Computed values

Calculations on a surface O atom (bonded to 3 Hf; 2.7 Å below the adsorbate-free surface's top heavy atom) beside intact adsorbed Cl2 on bare monoclinic HfO2(001) (coverage 0.95 per nm²) with HSE06 ΔSCF on r²SCAN+rVV10 geometries (remark: its lab check passed, but had no case like this; the surface is metastable, as it has a lower form; partly dissociated, with a bond stretched by over 18%; at best metastable, as a reacted form is lower; a bond of the surface opens) yield an O 1s binding energy (referenced to the vacuum level of the adsorbate-free surface, calibrated to one measured line) of 535.67 eV and an O 1s chemical shift referenced to the substrate's own O 1s line of -0.38 eV.
Calculations on a surface O atom (bonded to Si, and to Si of the adsorbate; 0.1 Å above the adsorbate-free surface's top heavy atom) beside the adsorbed product of the step O-SiMe2(NMe2)* + O3 → O-SiMe(NMe2)(OOOMe)* (earlier: SiMe2(NMe2)2 binds at O-H and loses NMe2 as HNMe2) on α-cristobalite SiO$_2$(101) surface with 4.9 single silanol groups per nm² (coverage 0.61 per nm²) with PBEsol ΔSCF on r²SCAN+rVV10 geometries (remark: its lab check passed, but had no case like this; the product may have lower forms) yield an O 1s binding energy (referenced to the vacuum level of the adsorbate-free surface, calibrated to one measured line) of 537.74 eV and an O 1s chemical shift referenced to the substrate's own O 1s line of -0.20 eV.